(1 0 0) Cr8N surface [P4_2/mnm], 8.2-Å-thick slab
functional: r²SCAN
N(E) within ~0.2 eV of EF: 0.930 states/eV per atom

PbSnO3 [C2/c], neutral missing O atom (site 2 of 3), 40-atom supercell, referenced to the pure elements
functional: GAM
remark: doubtful: it includes the strain energy of another functional's geometry
energy of formation: 3.13 eV

(11-20) Ni2AgAl3 surface [P3m1], 8.3-Å-thick slab
functional: r²SCAN
work function Φ: 4.28 eV

BaCaFeN2 [C2/m]
functional: PBEsol
remark: not the ground state
bulk elastic modulus: 59 GPa

BaCuMnSe3 [Cmcm]
functional: HSE06
net magnetization: 0.67 μB/atom

AuCu2Zn [I4/mmm]
functional: PBEsol
Debye temperature from elastic wave velocities: 252.1 K

FeBi2HfO6 [P21/c], (010) surface, 9.0 Å film
functional: PBEsol
E_vac − E_CBM: 3.81 eV

Ba2Ir2SnSi [P4mm]
functional: PBEsol
a-axis length: 4.270 Å
c lattice constant: 8.710 Å

CuSnSbSe3 [P2_1/m]
functional: SevenNet-l3i5 (machine-learned potential)
average volume per atom: 25.8 Å^3/atom

CaMgScIn [F-43m], Zr-for-Sc substitution, substituted fraction x = 1/8
functional: r²SCAN
a-axis length: 7.388 Å
mean dopant-site bond length (CN = 8): 3.179 Å
per-atom volume change ΔV/V0: -0.353 %

rock salt ZrN [Fm-3m]
functional: AM05
N(E) within ~0.4 eV of EF: 0.325 states/eV per atom

TeP2O6ClF [P3]
functional: r2SCAN+D3(BJ)
remark: doubtful: two programs disagree under rev-vdW-DF2
hole effective mass (harmonic mean over directions): 2.208 m_e